First-principles data

Task: estimate the CAM-B3LYP result for GeSe2 in I-42d.
Answer: calculated bandgap energy 5.31 eV
Experimentally, GeSe2 (amorphous) has an optical gap of 2.2 eV (optical absorption).

Q: What does HSE06 give for CdMg₃Ca₂Ba₂ in Cmm2 (2 + 2 superlattice)?
A: The calculated bandgap energy is 0.00 eV.